Computed values

formula, symmetry, case, functional, magnetic moment per atom [μ_B/atom], expt.
VMnAsSb, #156, external pressure of 2 GPa, revTPSS, 0.9, -
intermetallic Fe₂PtPd, #47, at the lattice parameters of Fe₂PtNi, DFT-r2SCAN, 1.7, -
bcc Fe, Im-3m, -2.4% uniaxial strain along [001], DFT-PBEsol, 2.1, "unstrained Fe (bcc, Im-3m): saturation moment per atom 2.2 μB"
TiVO4, Cmmm, -3% uniaxial strain along [001], DFT-PBEsol, 0.2, -